Computed values

Crystal & System & Functional & Remark & log10[uptake rate on Ru(0001) / uptake rate on Si$_3$N$_4$] at 150 °C & log10[uptake rate on Ru(0001) / uptake rate on Si$_3$N$_4$] at 250 °C & log10[uptake rate on Ru(0001) / uptake rate on Si$_3$N$_4$] at 350 °C \\
\hline
bare Ru(0001) against amorphous Si$_3$N$_4$ having 4.3 NH$_2$ and 4.3 NH sites per nm² & initial uptake of bis(ethylcyclopentadienyl)ruthenium after the inhibitor N,N-dimethylaniline (100 Pa; a layer with a one-molecule gap in each cell wherever it stays), precursor at 10 Pa & transition-state theory on rev-vdW-DF2//r2SCAN+rVV10 (no better than guessing on published processes) & this method missed its lab check on sticking probabilities; first steps on ideal surfaces, not a film's selectivity; one patch of a glass that a learned potential made; the slab has a lower form; this approach missed its lab check on selectivity; uptake on Ru(0001) is rough; uptake on Si3N4 is rough & 24.3 & 20.7 & 18.2 \\